Simulation summary

| crystal | space group | system | theory | Bader charge on Cd for defect charge state q = 0 [e] | Bader charge on Cd for defect charge state q = -1 [e] | Bader charge on Cd for defect charge state q = -2 [e] |
|---|---|---|---|---|---|---|
| ZrHfO₄ | P2₁ | Cd at the Zr position (CdZr), chemically ordered alloy | DFT (r2SCAN) | 1.35 | 1.42 | 1.37 |